[HSE06 hybrid DFT] Ti15Sr16PoO48 (P-1): volume = 12.1 Å³/atom